Calculated properties

O-covered CoSi2(111), Si-Co-Si trilayer terminated (0.9 O per nm², starting from the bare surface), 1.10 nm² supercell by r²SCAN+rVV10 (remark: from a provisional projection) → average O–Co ICOHP of added O atoms bonded to 1 Co and 1 Si -2.47 eV, mean ICOBI bond order per O–Co bond for added O bonded to 1 Co and 1 Si 0.34, mean ICOHP of the O–Si bonds of added O with 1 Co and 1 Si neighbors -9.70 eV, mean Si–O bond order ICOBI for added O bonded to 1 Co and 1 Si 0.97